DFT results

Ta3Nb2Al (space group Cmmm) by r2SCAN meta-GGA → plasma frequency 4.48 eV, rms Fermi velocity 4.01 ×10⁵ m/s, resistivity times mean free path 10.6 ×10⁻¹⁶ Ω m², lowest plasma frequency 3.84 eV, highest plasma frequency 5.30 eV, resistivity times mean free path along best axis 7.73 ×10⁻¹⁶ Ω m²
intermetallic ZrZn (space group #221) by r2SCAN meta-GGA → wavelength (dip in reflectance) 440 nm, reflectance (dip in reflectance) 50 %
Ba2AuS (space group Pmmn) by r2SCAN+rVV10 → states at Fermi level with spin-orbit coupling 0.52 per eV per atom
Pb4SeCl6 (space group #8) by r2SCAN+rVV10 → mean electron effective mass 0.47 electron masses
Ba2Sb3 (space group P21/c) by r2SCAN+rVV10 → hole mass (along c) 0.39 m_e, hole mass (along b) 0.83 m_e, hole mass (along a) 0.97 m_e
C14H11ErN2O11 (space group #2) by r2SCAN+rVV10 → shear modulus 14.8 GPa, Young's modulus 38.0 GPa, Poisson ratio 0.29, density 2.45 g/cm³, hydrostatic bulk modulus 23.7 GPa, universal anisotropy index 3.0
yttrium nickel germanide (YNi2Ge2) (space group #139) by r2SCAN meta-GGA → field gradient Vzz (Y) -1.16 ×10²¹ V/m², field gradient's asymmetry (Y) 0.00, field gradient Vzz (Ni) 0.60 ×10²¹ V/m², field gradient's asymmetry (Ni) 0.00, quadrupole coupling size (Ni) 2.36 MHz, highest NQR line (Ni) 1.18 MHz
C18H17BrO2S (space group #2) by r2SCAN+rVV10 → mean Bader basin volume (C) 10.2 Å³, mean Bader basin volume (H) 6.6 Å³, mean Bader basin volume (O) 15.7 Å³, mean Bader basin volume (S) 16.2 Å³, mean Bader basin volume (Br) 34.6 Å³